DFT results

At the transition-state theory on rev-vdW-DF2 with r2SCAN+rVV10's prefactor level, one adsorbed S atom on the bare (100) surface of TaC (remark: the same calculation in r2SCAN+rVV10 missed its lab check on barriers) shows a rate per path of hopping in the easiest direction (25 °C) of 770000 s⁻¹, a rate per path of hopping in the easiest direction (100 °C) of 1.6e+07 s⁻¹, a rate per path of hopping in the easiest direction (250 °C) of 5.3e+08 s⁻¹ and a rate per path of hopping in the easiest direction (400 °C) of 3.7e+09 s⁻¹.
At the r2SCAN+rVV10//rev-vdW-DF2 level, the reaction MoO2I2* → MoO2I* + I* on Si-terminated Mo5Si3(110) (remark: the same calculation in rev-vdW-DF2 missed its lab check; close to its periodic image, so may depend on the cell's size; it probably has a faster way to split; no saddle, as the path falls straight to the products) shows an energy of the proposed path's top above the adsorbed reactant of 0.17 eV and an energy of the proposed path's top relative to the gas-phase reactant of -3.57 eV.
At the DFT (PBEsol) level, the band of the antisymmetric C-H stretch of CH3 bonded to N (the higher in wavenumber of 2 such; one mode per cell) at the reacting site after the step O-H* + (O)2Hf(NEtMe)2* → (O)3Hf(NEtMe)* + HNEtMe (earlier: Hf(NEtMe)4 binds at O-H and loses NEtMe as HNEtMe, then the grafted group loses NEtMe as HNEtMe to another O-H) on amorphous SiO2 with 4.1 OH per nm² (1.5 nm² cell) (remark: such values missed their lab check in r2SCAN+rVV10; one small patch, and a learned potential made the glass; the product may have lower forms) shows a harmonic wavenumber of 3026 cm-1.
According to DFT-LDA, Li-Si co-doped wurtzite GaN with 2.08% Li and 4.17% Si on the cation sites (unstressed, one Ga45Si2LiN48 SQS, +P to −P along the lowest unconstrained path located, 48 f.u. switched) (remark: not checked against measurements) has a switching barrier of 112.7 meV per formula unit.
According to HSE06 hybrid DFT, a Si atom (bonded to 4 O at 1.57 to 1.88 Å; 1.7 Å from the defect's centre; 3.8 Å into the amorphous SiO2 from the interface) at an O vacancy (charge +2; 4.6 Å into the amorphous SiO2 from the interface) in a stack of m-HfO2(001) on a-SiO2 (remark: one small model of the interface) has an intrinsic-atomic-orbital (IAO) charge of Si (ground state) of 1.85 e.
At the HSE06 hybrid DFT level, a Ge atom occupying a Ga lattice site next to a native N interstitial in gallium mononitride (lowest-energy configuration for each charge state) (remark: not checked against measurements) shows a lowest principal value of the elastic dipole (positive if it expands the crystal) (charge +1, Fermi level at the valence band top) of 7.3 eV, a middle principal value of the elastic dipole (positive if it expands the crystal) (charge +1, Fermi level at the valence band top) of 13.6 eV and a highest principal value of the elastic dipole (positive if it expands the crystal) (charge +1, Fermi level at the valence band top) of 21.5 eV.
At the r2SCAN+rVV10 level, the etch step (*Si)3SiBr + HF(g) → (*Si)2SiBrF + *SiH (HF breaking the Si-Si back bond) on Br-terminated Si(111) (one Br per surface Si atom) (1.15 nm² surface cell) (remark: not checked against measurements; other bonds change too; the product probably lies well above its usual form) shows a reaction energy (from the separated reactants to the product) of 0.83 eV.
According to rev-vdW-DF2, the band of the symmetric C-H stretch of CH3 bonded to O (one mode per cell) at the reacting site before the step OMe* + H* → MeOH (earlier: MeOH dissociates at a bond to H) on bare Rh(111) (1.0 nm² cell) (remark: such values missed their lab check in r2SCAN+rVV10) has a harmonic wavenumber of 2917 cm-1.
At the ωB97M(2)//PBE0-D3(BJ) level, the gas-phase reaction CH2CCHCHCHCCH → CH2CCHCCCCH + H2 (remark: not checked against measurements) shows a reaction enthalpy at 298 K of 179.0 kJ/mol.
At the r2SCAN+rVV10//rev-vdW-DF2 level, the reaction AlH3(N(CH3)3)* → AlH2(N(CH3)3)* + H* on Ir(111) precovered with 2.5 Me-amd per nm² (1.61 nm² cell, Me-amd: N,N'-dimethylacetamidinate) (remark: the same calculation in rev-vdW-DF2 missed its lab check on clean surfaces' barriers; it may split as it lands) shows an activation barrier from the adsorbed reactant of 0.29 eV.
At the rev-vdW-DF2 level, the band of the bend of OH bonded to Ga (mixed with the bend of OH bonded to two Zn; one mode per cell) at the reacting site after the step O-H* + O-ZnEt* → (O)2Zn* + C2H6 (earlier: ZnEt2 binds at O-H and loses Et as C2H6) on a-InGaZnO4 (6.9 OH/nm²) (cell area 1.2 nm²) (remark: not checked against measurements; one small patch, and a learned potential made the glass; the product may have lower forms) shows an infrared intensity (per cell, field normal to the surface) of 5.7 km/mol.
According to DD-r2SCAN, a Sb atom occupying a Zn lattice site in zinc telluride (lowest-energy configuration for each charge state) (remark: not checked against measurements) has a relaxation volume (charge +1, Fermi level at the valence band top) of 29.1 Å³, a relaxation volume (charge +1, Fermi level at the conduction band bottom) of 46.0 Å³, a slope of the formation energy with tensile biaxial strain in the (001) plane (charge +1, Fermi level at the valence band top) of -84 meV/% and a slope of the formation energy with tensile strain under uniaxial stress along [110] (charge +1, Fermi level at the valence band top) of -42 meV/%.
At the r2SCAN+rVV10 level, the reaction La(HCOO)2* + Cl* + HCOOH(g) → La(HCOO)3* + HCl(g) at a top La atom (originally bonded to 8 Cl) on LaCl3 (10-10) surface (1.96 nm² surface cell) (remark: not checked against measurements) shows a reaction energy of the ligand's uptake of -0.04 eV.
According to optB88-vdW//rev-vdW-DF2, an adlayer of iPr-amd on Al/Cu-terminated η2-CuAl(001) (axes b < c < a) (1.48 nm² cell, iPr-amd: N,N'-diisopropylacetamidinate) (remark: not checked against measurements) has a mean formation energy per adsorbate (0.7 per nm², against CH4(g), NH3(g) and H2(g)) of 4.23 eV, a mean formation energy per adsorbate (1.4 per nm², against CH4(g), NH3(g) and H2(g)) of 4.16 eV and a mean formation energy per adsorbate (2.0 per nm², against CH4(g), NH3(g) and H2(g)) of 4.70 eV.
According to harmonic transition-state theory on r2SCAN+rVV10//rev-vdW-DF2, the reaction Ru(acac)2(CO)2* → Ru(CH3C(O)CC(CH3)O)(acac)(CO)2* + H* on Al-terminated RuAl(100) precovered with 4.3 C2H5 per nm² (1.61 nm² cell, acac: acetylacetonate) (remark: the same calculation in rev-vdW-DF2 missed its lab check on clean surfaces' barriers; may be too fast, as any rise to the separated fragments isn't counted) has a log10 of the forward rate constant in s⁻¹ (200 °C) of 10.0, a log10 of the forward rate constant in s⁻¹ (300 °C) of 10.6 and a log10 of the forward rate constant in s⁻¹ (400 °C) of 11.0.
At the harmonic transition-state theory on optB88-vdW//rev-vdW-DF2 level, the reaction cyclo[CH(SiCl2)CHCHCHCH]* → cyclo[CH(SiCl)CHCHCHCH]* + Cl* on Si-terminated C49-TiSi2(021) (axes a < c < b) (remark: the same calculation in rev-vdW-DF2 missed its lab check on barriers) shows a log10 of the forward rate constant in s⁻¹ (200 °C) of 9.4, a log10 of the forward rate constant in s⁻¹ (300 °C) of 10.0, a log10 of the forward rate constant in s⁻¹ (400 °C) of 10.4 and a log10 of the backward rate constant in s⁻¹ (300 °C, per site at unit coverages) of 5.2.
According to PBEsol on HSE06 geometries, Ca on Al's site next to Zr on Al's site in alpha-Al2O3 (space group R-3c) (charge +1, spin 1/2, about C1 symmetry, nucleus: Al with 6 O at 1.79 to 2.19 Å, 2.19 Å from the atom with the most spin) has a quadrupole coupling eQVzz/h of ²⁷Al of -6.96 MHz and a net spin on the atom (in its Voronoi cell) of -0.002 electrons.
At the r2SCAN meta-GGA level, an O atom (bonded to 3 Ga; 2.64 Å from the defect) at an O vacancy with one H 3.0 Å away (charge -1; as H on metal; the missing O was bonded to 3 Ga; the metals nearest to the vacant site are Ga at 1.5 Å, Ga at 1.8 Å, Ga at 2.3 Å, Ga at 3.2 Å and Ga at 3.5 Å) in amorphous Ga2O3 (remark: not checked against measurements; a learned potential made the glass; metals trap two of the electrons; without the cell's charged background, about 0.2 eV higher per unit of positive charge; with the core hole its sign may differ) shows an initial-state O 1s binding-energy shift (relative to its element's mean in the defect-free film) of 0.36 eV and an initial-state O 1s binding-energy shift (relative to the same atom without the defect) of 0.57 eV.
According to DFT (PBEsol), a (001)-oriented SrTiO3/SrZrO3 perovskite superlattice (period of 3 and 1 cation planes, no applied stress, Pc, pseudocubic lattice vectors with a ≤ b) (remark: the same calculation in PBEsol on the r2SCAN+rVV10 structure missed its lab check) has an optical permittivity along a of 5.53, an optical permittivity along b of 5.53 and an optical permittivity along c of 5.70.
According to HSE06 hybrid DFT, an O atom occupying a N lattice site next to a B vacancy in h-boron nitride (at the measured lattice, charge 0, spin 1, about C2v symmetry, nucleus: O with 2 B at 1.38 Å, part of the defect, 2.76 Å from the atom with the most spin) has an isotropic ¹⁷O hyperfine coupling a of -18.6 MHz, an axial ¹⁷O hyperfine coupling b (A∥ = a + 2b) of -3.34 MHz, a quadrupole coupling eQVzz/h of ¹⁷O of -5.18 MHz, a field-gradient asymmetry η of 0.61, a net spin on the atom (in its Voronoi cell) of 0.041 electrons and a net s spin on the atom (in its PAW sphere) of 0.004 electrons.
At the HISS level, the Ge_Si defect near the polar-face SiO2/4H-SiC interface (1.1 Å into the amorphous SiO2 from interface 2, the C face, (000-1), of 4H-SiC against SiO2, at a site bonded to 1 C + 3 O, Fermi level at the VBM of 4H-SiC, against Ge and Si) (remark: one site in one model; not checked against measurements) shows a formation energy (charge 0) of 3.58 eV.
At the r2SCAN meta-GGA level, GaP (F-43m) with Zn on 3.12% of the Ga sites (7.7×10²⁰ cm⁻³) (periodic array of neutral dopants, at the undoped r2SCAN lattice, no spin-orbit coupling) (remark: not checked against measurements) shows a Fermi level below the valence band edge (undoped host with as many holes in jellium) of 0.215 eV.
At the rev-vdW-DF2 level, an ordered monolayer of the amine C8H19N (R-NH2 → RNH2*, R = octyl) on bare CoSi2(111), ending in a Si-Co-Si trilayer (4.1 molecules per nm², 2 per cell) (remark: not every molecule is bonded to the surface) shows a number of gauche bonds in the tails of 0 per cell, a mean number of bonds to the surface of 0.5 per molecule and a bond length from the molecule's N to the surface's Si of 1.95 Å.
According to r2SCAN with a full core hole, an O atom (neighbours Zn at 1.91 Å (which has 2 O), Zn at 2.00 Å (4 O), Zn at 2.09 Å (4 O), In at 2.24 Å (6 O); 2.84 Å from the defect) at an O vacancy (charge 0; the missing O was bonded to 1 In and 3 Zn; nearest metals Zn at 1.3 Å, Zn at 1.5 Å, Zn at 2.1 Å, In at 2.6 Å and In at 3.4 Å) in amorphous oxide of In and Zn in the atomic ratio 1:5 (broadening of 1 eV, energy axis shifted so the ZnO peak matches experiment) (remark: not checked against measurements; a learned potential made the glass; includes a lasting rearrangement of the glass) has a peak cross-section of the O K-edge absorption (1st of 4 peaks) of 1.19 Mb, a peak cross-section of the O K-edge absorption (2nd of 4 peaks) of 0.83 Mb, a peak cross-section of the O K-edge absorption (3rd of 4 peaks) of 0.50 Mb and a peak cross-section of the O K-edge absorption (4th of 4 peaks) of 0.41 Mb.